Br1 Cl1 Cs6 O2 (space group Cmmm, No. 65) | GGA-PBEsol | volume 35.7 Å^3/atom